Calculated properties

[r²SCAN+rVV10] PdSbSr in P-6m2, no. 187: luminous transmittance of a 10 nm thick film = 46 %, energy width ΔE of the hyperbolic window = 0.50 eV, avg. Im ε_inter for λ from 800 to 2500 nm = 7.9
[DFT-r2SCAN] AuBa2Ni in Amm2, no. 38: luminous transmittance of a 10 nm thick film = 30 %, energy width ΔE of the hyperbolic window = 0.00 eV, avg. Im ε_inter for λ from 800 to 2500 nm = 20